First-principles data

silanol-terminated SiO2(101) in the α-cristobalite structure, αOH = 4.9 OH/nm² (single silanols only), reaction O-H* + Ru(EtCp)(dmpd) → O-Ru(dmpd)* + EtCpH (first ligand exchange; dmpd = 2,4-dimethylpentadienyl), 1.63 nm² cell by r2SCAN+rVV10 (remark: this method missed its lab check on barriers) => activation barrier from the adsorbed state 1.77 eV, TS energy vs. separated reactants 0.67 eV, energy barrier of the reverse surface reaction, from adsorbed products 0.81 eV, Ea,overall incl. desorption (largest energy increase from any state to a later one) 2.72 eV
Si(100)-(2×1), with one NH2 and one H on each dimer, and every NH2 on the same side of the row, etch step (*Si)2(*SiH)Si(NH2) + HF(g) → (*Si)2(*SiH)SiF + NH3(g) (HF replacing NH2), 1.18 nm² cell by RPBE//r2SCAN+rVV10 (remark: not checked against measurements) => adsorption energy E_ads before reaction (negative = exothermic) -0.48 eV, ΔE (separated reactants → separated products) -0.91 eV, final-state energy relative to the separated reactants (products still adsorbed) -0.93 eV, desorption energy of the gas-phase product 0.02 eV
V_O with added S near the a-SiO2/a-InGaZnO4 interface (model 2), 6.6 Å into the amorphous InGaZnO4 from interface 1 by HISS (remark: one site in one model; not checked against measurements) => sulfur binding energy (positive when bound, relative to the free atom) for a charge-conserving reaction at q = +1 4.03 eV, sulfur binding energy (positive when bound, relative to the free atom) for a charge-conserving reaction at q = 0 5.44 eV, S binding energy with EF at the conduction band edge of a-InGaZnO4 (free-atom reference, positive = bound) 5.44 eV
bare β-Si3N4(0001), O atom (bonded to O, and to Si of the surface) of intact adsorbed O2, coverage 0.67 per nm² by HSE06 ΔSCF on r2SCAN+rVV10 geometries (remark: not checked against measurements; the surface is metastable, as it has a lower form; at best metastable, as a reacted form is lower; less sure, as electrons probably drifted into a level that the hole pulls down) => O 1s chemical shift referenced to the oxygen atom bonded to 2 H in the free H2O molecule -2.60 eV